{"compound": "Si0.5Ge0.5(100)(2×1) surface with one hydrogen atom bonded to each end of every dimer", "system": "C atom (in C3H7O; bonded to H, O and 2 C) of reacted acetone (turned into C3H7O (with H from the slab, on Si)), coverage 0.82 per nm²", "method": "PBEsol ΔSCF on r2SCAN+rVV10 geometries", "remark": "one random arrangement of the alloy; other products may be lower", "core-level C 1s binding energy (from the vacuum level of the adsorbate-free surface, calibrated to one measured line) [eV]": 290.91}
{"compound": "reactant complex (RC) of HfI4(g) + cyclo[NHSiH2NHSiH2](g) → Hf(NHSiH2NHSiH2I)I3(g)", "system": "singlet; second reactant: a molecular model of a silazane ring of two Si; surface modeled: silicon nitride", "method": "r2SCAN-D4//ωB97X-D3(BJ)", "remark": "not checked against measurements; a structure keeps a stray imaginary mode", "enthalpy at 298 K relative to the separated reactants [kJ/mol]": -72.6}
{"compound": "α-cristobalite SiO2(101) with 4.9 single silanols per nm²", "system": "reaction O-HfCl3* + H2O + H2O → O-HfCl2(OH)* + HCl + H2O (co-reactant's ligand exchange; following O-H* + HfCl4 → O-HfCl3* + HCl; the grafted Hf is bonded to one O and one OH of the surface), 1.63 nm² cell", "method": "HSE06-D3(BJ)//r2SCAN+rVV10", "remark": "not checked against measurements", "co-adsorption energy of both molecules before reaction (negative if bound) [eV]": -1.77, "reaction energy (from the separated reactants to the separated products) [eV]": 0.30, "reaction energy (from the separated reactants to the adsorbed products, before desorption) [eV]": -0.52, "desorption energy of both gaseous products [eV]": 0.82}
{"compound": "the reaction Si3H8* → SiH3SiH2* + SiH3* on Si-terminated CoSi2(111)", "method": "optB88-vdW//rev-vdW-DF2", "remark": "the same calculation in rev-vdW-DF2 missed its lab check; an adsorbed state has a lower form, perhaps behind a barrier", "activation barrier from the adsorbed reactant [eV]": 0.88}
{"compound": "dimer-reconstructed Si(100)-(2×1) surface with each dimer atom capped by one H", "system": "etch step (*Ge)(*Si)(*SiH)SiH + H2O2(g) → (*Ge)(*Si)SiH(OH) + *SiH(OH) (H2O2 breaking the Si-Si dimer bond; Ge in place of one of the site's Si neighbours), 1.18 nm² cell", "method": "r2SCAN+rVV10", "remark": "not checked against measurements", "adsorption energy before reaction (negative if bound) [eV]": -0.26, "reaction energy (from the separated reactants to the product) [eV]": -5.31}
{"compound": "amorphous Al2O3 with 7.2 OH per nm²", "system": "reaction O-H* + MoCl5 → O-MoCl4* + HCl at a full inhibitor layer of benzenethiol (bound by PhSH + OH* → C6H5S* + H2O; 2.7 per nm²), less one molecule per cell,, 1.11 nm² cell, gas at 10 Pa", "method": "transition-state theory on optB88-vdW//r2SCAN+rVV10", "remark": "not checked against measurements; one patch of a glass that a learned potential made; the slab has a lower form; with estimated vibrations", "log10 of the net rate per site in s⁻¹, ignoring competing reactions (250 °C)": -1.0, "log10 of the net rate per site in s⁻¹, ignoring competing reactions (400 °C)": -0.2, "log10 of the net rate per site in s⁻¹, ignoring competing reactions (550 °C)": -0.6}
{"compound": "wurtzite AlN with Mg on 16.7% of the cation sites and Zr on 16.7% of the cation sites", "system": "(0001) film at +2% biaxial strain, one quasi-random Al32Mg8Zr8N48 cell", "method": "DFT-r2SCAN", "remark": "the same calculation in HSE06 missed its lab check", "calculated band gap (counting any defect levels) [eV]": 2.20}
{"compound": "H-covered 2×1 Si0.25Ge0.75(001) surface", "system": "reaction H* + H* → H2(g) (recombinative desorption) at neighbouring atoms of two dimers in one row (Si-H and Si-H), 2.51 nm² cell", "method": "r2SCAN+rVV10", "remark": "not checked against measurements; one random arrangement of the alloy", "reaction energy (to the separated products) [eV]": 2.33, "reaction energy (to the adsorbed products, before desorption) [eV]": 2.29, "desorption energy of the gaseous product [eV]": 0.04}